With HSE06, we obtain for Pt$_{2}$Ni (space group P$\bar{3}$m1) a N(E) within ~0.2 eV of E$_{F}$ of 0.343 states/eV per atom, a spin polarization P close to the Fermi level of -23.16 % and a highest spin moment of any atom of 1.408 Bohr magnetons. Calculations on Y$_{2}$Cu$_{4}$As$_{5}$ (space group I4/mmm) with r2SCAN yield a cell parameter a of 3.932 angstrom, a c lattice constant of 25.27 angstrom, a theoretical density of 6.855 g/cm^3, a mean nearest-neighbor separation of 2.604 angstrom, a shortest As nearest-neighbour distance of 2.434 angstrom and a longest As–neighbour distance in the first coordination sphere of 3.032 angstrom. Calculations on Pb$_{4}$ZnS$_{2}$Se$_{3}$ (space group R$\bar{3}$m) with HSE06 yield a calculated min. direct gap of 0.709 eV and a directional harmonic mean hole mass ⟨1/m$_{h}$*⟩⁻¹ of 0.150 m_0. Calculations on CrGa (space group Pm$\bar{3}$m) (-1.6% [111] uniaxial strain) with PBEsol yield a calculated band gap of 0.0 eV. Calculations on Ga$_{2}$Sb$_{2}$Se$_{3}$Te$_{3}$ (space group Imm2) with r2SCAN yield a N(E) within ~0.2 eV of E$_{F}$ of 0.416 states/eV per atom. Calculations on Na$_{2}$SiS$_{3}$ (space group Cmc2$_{1}$) (at the lattice parameters of Ag$_{2}$SiS$_{3}$) with HSE06 yield a mean nearest-neighbor separation of 2.233 angstrom and a mean distance between the sodium site and the 4 closest atoms of 2.608 angstrom. Calculations on Mg$_{2}$Zn$_{2}$STe$_{3}$ (space group R3m) with DSH yield a calculated min. direct gap of 2.018 eV. With r2SCAN, we obtain for CO2 (space group P42/mnm) (remark: doubtful: it includes the strain energy of another functional's geometry) a ΔE$_{f}$ of -1.4 eV/atom. With HSE06, we obtain for CaCdV$_{2}$O$_{7}$ (space group C2) an average volume per atom of 14 Å^3/atom. With r²SCAN+rVV10, we obtain for Hf$_{2}$SnSe$_{6}$ (space group C2/m) a ΔE$_{f}$ of -1.1 eV/atom. Calculations on ruthenium tetraoxide (space group C2/c) with vdW-DF2 yield an average volume per atom of 16 Å^3/atom. With PBEsol, we obtain for Pd$_{3}$In (space group Pm$\bar{3}$m) an average volume per atom of 16 Å^3/atom.